{"compound": "a-InGaZnO (In:Ga:Zn = 2:3:1)", "system": "O atom (bonded to 1 In, 2 Ga and 1 Zn; 2.55 Å from the defect) at interstitial H (charge -1; as H on metal; nearest metals In at 2.0 Å, In at 2.0 Å, Ga at 2.6 Å, Zn at 3.2 Å and In at 3.3 Å)", "method": "HSE06 on r²SCAN geometries", "remark": "such values missed their lab check; a learned potential made the glass; usually not the lowest form at this charge", "quadrupole coupling C_Q of ¹⁷O [MHz]": 3.58}